Zr5Cu3 (P4/mmm, no. 123), neutral missing zirconium atom (site 1 of 3), supercell size: 32 atoms, chemical potential limit: Zr-rich | DFT-r2SCAN | formation energy E_f 2.04 eV
Ti4BiN2S(11-20) (P-6m2, no. 187), 8.0 Å slab | BEEF-vdW | work function φ 4.03 eV